DFT results

Task: estimate the r2SCAN+rVV10 result for Si0.63B0.22Zn0.15O1.74 glass (remark: a learned potential made the glass; this method failed its lab check; its conductivities tend to be low).
Answer: kAF (T = 600 K) 0.906 W/m-K

Task: estimate the r2SCAN+rVV10 result for Te0.39Sb0.36Se0.25 glass (remark: a learned potential made the glass; this method failed its lab check; its conductivities tend to be low).
Answer: kAF (T = 100 K) 0.153 W/m-K, kAF (T = 150 K) 0.161 W/m-K, kAF (T = 200 K) 0.164 W/m-K, kAF (T = 250 K) 0.165 W/m-K, kAF (T = 400 K) 0.167 W/m-K and kAF (T = 500 K) 0.167 W/m-K

Q: What does r2SCAN+rVV10 give for amorphous Zr$_{0.64}$Al$_{0.17}$Hf$_{0.14}$La$_{0.05}$O$_x$N$_y$ (N/(N+O) = 0.38) (remark: a learned potential made the glass; this method failed its lab check; its conductivities tend to be low)?
A: The kAF (T = 600 K) is 1.05 W/m-K.

Task: estimate the r2SCAN+rVV10 result for amorphous Ta64La36 oxide (remark: a learned potential made the glass; this method failed its lab check; its conductivities tend to be low).
Answer: kAF (T = 600 K) 0.750 W/m-K